DFT results

With DFT (PBEsol), we obtain for a slab cut parallel to the (001) plane of BaIrAs2 (slab thickness of about 11 Å, indexed in the ordered cell, Ir atoms nearest the surface replaced with Ni) an E_vac − EF of 3.35 eV.
Calculations on Mg3Y2Co2 [P2/m] with vdW-DF-C09 yield a DOS near EF (about ±0.4 eV) of 0.876 states/eV per atom.
Calculations on neutral antisite Co on the Ru sublattice (next to 4 Co, 2 Ge, 2 Ru and 6 Si) in Ru3Co3Ge2Si4 [Amm2] (36-atom supercell) with DFT (r2SCAN) yield a DOS near EF (about ±0.4 eV) of 0.286 states/eV per atom, a spin polarisation near the Fermi level of 41.09 %, a net spin magnetisation per cell of 9.84 μ_B and a largest on-site spin moment of 1.080 μ_B.
Calculations on ordered CuTe0.5Se1.5 [Cc] with DFT (r2SCAN) yield a hole effective mass (harmonic mean over directions) of 0.839 m₀.
With hybrid DFT (HSE06), we obtain for an ordered Ga0.75Al0.25P0.75Sb0.25(11-20) slab [R3m] (film thickness 9.9 Å) a specific surface energy of 0.65 J/m².
With DFT (PBEsol), we obtain for a Ge substitutional on Al in ordered Hf1.5Ti1.5Al [Pmmm] (1-in-8 replacement) a DOS near EF (about ±0.4 eV) of 1.002 states/eV per atom.
Calculations on beta1-trinickel silicide with r2SCAN+rVV10 yield a DOS near EF (about ±0.4 eV) of 0.602 states/eV per atom.
Calculations on a Pb substitutional on As (site 2 of 2) in ordered NbAs0.25P0.75 [Pm] (1-in-4 replacement) with DFT (PBEsol) yield a calculated electronic gap between occupied and empty levels of 0.000 eV.